DFT results

Compound & Space group & Case & Method & Remark & Result \\
\hline
TiIrRhGa & I-4m2 & - & PET-OMAD-S (machine-learned potential) & - & formation energy from the elements -0.85 eV atom⁻¹ \\
CdZn4STe4 & I-4 & - & DFT-LDA & - & calculated band gap 0.88 eV \\
Ta3CuZn2 & P4/mmm & - & r2SCAN+rVV10 & - & cell volume per atom 15.3 Å³ per atom \\
AlB2-type yttrium diboride & - & - & r2SCAN+D3(BJ)-ATM & - & product of resistivity and electron mean free path along the c direction 15.02 10⁻¹⁶ Ω m² \\
Sr2AgAl & Fm-3m & in the unit cell of Sr2AgZn & DFT (PBEsol) & - & calculated band gap 0.00 eV \\
Li2AgAuSnS4 & I222 & - & DFT (PBEsol) & doubtful & mean electronic dielectric constant ε_∞ 7.416; zero-frequency electronic refractive index (directional average) 2.723 \\
ScTiPt2 & P4/mmm & in the unit cell of ScTiNi2 & hybrid DFT (HSE06) & - & calculated band gap 0.00 eV \\
Cd4ZnO5 & I4 & - & MACE-MPA-0 (machine-learned potential) & - & elastic modulus C44 46.87 GPa; VRH Poisson's ratio 0.342; isotropic aggregate V_P 4.825 km s⁻¹; v_t (polycrystal) 2.367 km s⁻¹; elastic-constant Debye temperature T_D 337.2 K \\